DFT results

1. MAX-phase Ti2AlN: GGA-PBE electronic DOS in a window of about ±0.2 eV centered on the Fermi energy 0.468 states/eV per atom
2. Mn4O3S3 (No. 155): PBE+D2 highest spin magnetic moment among all atomic sites 3.614 μ_B